DFT results

transition-state theory on optB88-vdW//r2SCAN+rVV10 predicts that the reaction O-H* + SiMe3(NMe2) → O-SiMe3* + HNMe2 (SiMe3(NMe2) = (dimethylamino)trimethylsilane) on a-SiO2 with a surface OH coverage of 4.1 per nm² (1.45 nm² slab cell, gas phase at 10 Pa) (remark: r2SCAN+rVV10 missed its lab check on sticking probabilities; one patch of a glass that a learned potential made; the saddle may be that of another motion; the slab has a lower form) has an Ea(from adsorbed state, 250 °C) in the Arrhenius rate law of 0.72 eV, a log10 of the rate constant from the adsorbed state in s⁻¹ at 250 °C of 4.4, a log kb (base 10, backward reaction, s⁻¹) at 250 °C of 0.2 and a log10 of the reaction probability per surface collision at 250 °C of -2.3.

transition-state theory on optB88-vdW//r2SCAN+rVV10 gives the reaction SiH(NMe2)3 → Si(NMe2)3* + H* (SiH(NMe2)3 = tris(dimethylamino)silane) at a full inhibitor layer of (dimethylamino)trimethylsilane (bound by SiMe3(NMe2) → SiC5H14N* + ½ H2; 1.9 per nm²) on clean (0001) surface of ruthenium (1.57 nm² slab cell, gas phase at 10 Pa) (remark: not checked against measurements; from a constrained structure, not a true saddle; the inhibitors move aside, over an unknown barrier; the top may be a constrained point on the way into the layer; with estimated vibrations) an Ea(from adsorbed state, 250 °C) in the Arrhenius rate law of 0.54 eV, a log10 of the rate constant from the adsorbed state in s⁻¹ at 250 °C of 6.8, a log kb (base 10, backward reaction, s⁻¹) at 250 °C of 5.8 and a log10 of the reaction probability per surface collision at 250 °C of -5.7.

transition-state theory on rev-vdW-DF2//r2SCAN+rVV10 predicts that the reaction OH* + EtOH → OEt* + H2O (EtOH = ethanol) on Cu native-oxide surrogate, Cu2O(100) with 5.6 bridging OH per square nanometer (1.43 nm² slab cell, gas phase at 10 Pa) (remark: this method missed its lab check on sticking probabilities; a lower path may exist) has an Ea(from adsorbed state, 250 °C) in the Arrhenius rate law of 0.71 eV, a log10 of the rate constant from the adsorbed state in s⁻¹ at 250 °C of 5.2, a log kb (base 10, backward reaction, s⁻¹) at 250 °C of 6.5 and a log10 of the reaction probability per surface collision at 250 °C of -5.9.

transition-state theory on r2SCAN+rVV10 predicts that the reaction [C5H9O2]* + MoCl5 → Cl* + [C5H9O2]MoCl4* at a full inhibitor layer of pivalic acid (bound by tBuCOOH + OH* → C5H9O2* + H2O; 3.6 per nm²) on a-Al2O3 with a surface OH coverage of 7.2 per nm² (1.11 nm² slab cell, gas phase at 10 Pa) (remark: not checked against measurements; from a constrained structure, not a true saddle; one patch of a glass that a learned potential made; the slab has a lower form; with estimated vibrations) has an Ea(from adsorbed state, 400 °C) in the Arrhenius rate law of 3.41 eV, a log10 of the first-order pre-exponential factor for reaction of the adsorbed species in s⁻¹ at 400 °C of 10.3, a log10 of the rate constant from the adsorbed state in s⁻¹ at 400 °C of -15.2 and a log10 of the reaction probability per surface collision at 400 °C of -29.7.

transition-state theory on r2SCAN+rVV10 predicts that the reaction N-H* + Hf(NMe2)4 → N-Hf(NMe2)3* + HNMe2 (Hf(NMe2)4 = tetrakis(dimethylamido)hafnium) at a full inhibitor layer of butylamine (bound by BuNH2 → C4H11N*; 1.7 per nm²) on amorphous Si3N4 with surface densities of 4.3 NH2 and 4.3 NH per nm² (1.16 nm² slab cell, gas phase at 10 Pa) (remark: not checked against measurements; its edge-sharing tetrahedra may be unusually reactive; one patch of a glass that a learned potential made; the reference layer relaxed to a lower form; the slab has a lower form; with estimated vibrations) has an Ea(from adsorbed state, 250 °C) in the Arrhenius rate law of 0.40 eV, a log10 of the first-order pre-exponential factor for reaction of the adsorbed species in s⁻¹ at 250 °C of 13.1, a log10 of the rate constant from the adsorbed state in s⁻¹ at 250 °C of 9.2, a log kb (base 10, backward reaction, s⁻¹) at 250 °C of 7.2 and a log10 of the reaction probability per surface collision at 250 °C of -3.6.

transition-state theory on optB88-vdW//r2SCAN+rVV10 gives the reaction O-H* + SiMe(NMe2)3 → O-SiMe(NMe2)2* + HNMe2 (SiMe(NMe2)3 = tris(dimethylamino)(methyl)silane) on a-HfO2 with a surface OH coverage of 6.7 per nm² (1.19 nm² slab cell, gas phase at 10 Pa) (remark: r2SCAN+rVV10 missed its lab check on sticking probabilities; one patch of a glass that a learned potential made) an Ea(from adsorbed state, 250 °C) in the Arrhenius rate law of 1.15 eV, a log10 of the rate constant from the adsorbed state in s⁻¹ at 250 °C of 0.4, a log kb (base 10, backward reaction, s⁻¹) at 250 °C of -4.6 and a log10 of the reaction probability per surface collision at 250 °C of -7.4.

transition-state theory on optB88-vdW//r2SCAN+rVV10 gives the reaction [C2H3O2]* + Hf(MeCp)2Me(OMe) → Me* + [C2H3O2]Hf(MeCp)2(OMe)* (Hf(MeCp)2Me(OMe) = methoxo(methyl)bis(methylcyclopentadienyl)hafnium) at a full inhibitor layer of acetic acid (bound by AcOH → C2H3O2* + ½ H2; 6.7 per nm²) on clean (111) surface of copper (1.48 nm² slab cell, gas phase at 10 Pa) (remark: not checked against measurements; a higher saddle may lie on the way; an unconfirmed saddle; with estimated vibrations) an Ea(from adsorbed state, 250 °C) in the Arrhenius rate law of 2.45 eV, a log10 of the rate constant from the adsorbed state in s⁻¹ at 250 °C of -12.0 and a log10 of the reaction probability per surface collision at 250 °C of -24.2.

transition-state theory on r2SCAN+rVV10 predicts that the reaction MoO2Cl2 → MoOCl2* + O* at a full inhibitor layer of HCOOH (bound by HCOOH → CHO2* + ½ H2; 7.2 per nm²) on bare Mo(110) (1.54 nm² cell, gas at 10 Pa) (remark: not checked against measurements; from a constrained structure, not a true saddle; the adsorbed precursor is ionized, so this holds only at about one per cell; with estimated vibrations) has an Ea(from adsorbed state, 400 °C) in the Arrhenius rate law of 0.30 eV, a log10 of the first-order pre-exponential factor for reaction of the adsorbed species in s⁻¹ at 400 °C of 11.5, a log10 of the rate constant from the adsorbed state in s⁻¹ at 400 °C of 9.2 and a log10 of the site-normalized forward reaction rate in s⁻¹ at 400 °C, treating the reaction as irreversible of 1.5.

transition-state theory on rev-vdW-DF2//r2SCAN+rVV10 gives the reaction O-H* + Ru(EtCp)2 → O-Ru(EtCp)* + EtCpH (Ru(EtCp)2 = bis(ethylcyclopentadienyl)ruthenium) at a full inhibitor layer of 3-hexyne (bound by hexyne + H* → C6H11*; 2.7 per nm²), less one molecule per cell, on a-TiO2 with a surface OH coverage of 4.1 per nm² (1.46 nm² slab cell, gas phase at 10 Pa) (remark: not checked against measurements; an unconfirmed saddle; one patch of a glass that a learned potential made; with estimated vibrations) an Ea(from adsorbed state, 250 °C) in the Arrhenius rate law of 2.16 eV, a log10 of the rate constant from the adsorbed state in s⁻¹ at 250 °C of -8.1, a log kb (base 10, backward reaction, s⁻¹) at 250 °C of 2.5 and a log10 of the reaction probability per surface collision at 250 °C of -18.3.

transition-state theory on rev-vdW-DF2//r2SCAN+rVV10 predicts that the reaction HfCpCl3 → Hf(C5H5)Cl2* + Cl* (HfCpCl3 = trichloro(cyclopentadienyl)hafnium) at a full inhibitor layer of acetylacetone (enol) (bound by Hacac → C5H7O2* + ½ H2; 2.7 per nm²), less one molecule per cell, on bare W(110) (1.48 nm² cell, gas at 10 Pa) (remark: not checked against measurements; with estimated vibrations) has an Ea(from adsorbed state, 250 °C) in the Arrhenius rate law of 0.39 eV, a log10 of the rate constant from the adsorbed state in s⁻¹ at 250 °C of 9.4, a log kb (base 10, backward reaction, s⁻¹) at 250 °C of 11.1 and a log10 of the site-normalized forward reaction rate in s⁻¹ at 250 °C, treating the reaction as irreversible of 4.1.

transition-state theory on ωB97M-V//r2SCAN+rVV10 predicts that the reaction C2H3O2* + H2 → AcOH + H* at a full inhibitor layer of acetic acid (bound by AcOH + OH* → C2H3O2* + H2O; 3.9 per nm²) on a-Ta2O5 with a surface OH coverage of 4.7 per nm² (1.27 nm² slab cell, gas phase at 10 Pa) (remark: r2SCAN+rVV10 missed its lab check on layers' densities and losses; one patch of a glass that a learned potential made; the reference surface relaxed to a lower form; the slab has a lower form) has an Ea(from adsorbed state, 250 °C) in the Arrhenius rate law of 0.95 eV, a log10 of the rate constant from the adsorbed state in s⁻¹ at 250 °C of 0.6, a log kb (base 10, backward reaction, s⁻¹) at 250 °C of 12.6, an Arrhenius activation energy for desorption of the gaseous product at 250 °C of 1.01 eV, a lg(k_des/s⁻¹) for gaseous product desorption, T = 250 °C of 8.1 and a log10 of the reaction probability per surface collision at 250 °C of -16.6.